crystal; case; theory; remark; isotropic ⁵³Cr hyperfine coupling a [MHz]; axial ⁵³Cr hyperfine coupling b (A∥ = a + 2b) [MHz]
tetragonal rutile SnO₂; tin-site chromium (CrSn), charge +2, spin 1, about C2v symmetry, nucleus: Cr with 6 O at 1.67 to 2.26 Å, part of the defect and with the most spin; HSE; "transition-metal guests' couplings missed their lab check; the orbital term is left out, and may be large"; 13.9; 13.5